First-principles data

Q: What does rev-vdW-DF2 give for ZnCo4Sc (space group F-43m, #216) (+4.5% uniaxial strain parallel to [111])?
A: The volume is 12.8 Å³ per atom.

Q: What does r2SCAN give for MgP3 (space group R-3m)?
A: The volume is 19.7 Å³ per atom.